* CaLaGdCu6 [P63/mmc, No. 194]: GGA-PBEsol density of states within about 0.4 eV of the Fermi energy 0.710 states/eV per atom, spin polarization around the Fermi energy -14.09 %, largest normal-mode wavenumber at the simulation cell's Brillouin-zone center 229.8 1/cm, maximum local spin moment 7.034 μB
* Ca2In [Pnma, No. 62]: PBEsol+D3(BJ) (remark: doubtful: it includes the strain energy of another functional's geometry) heat of formation -0.40 eV/atom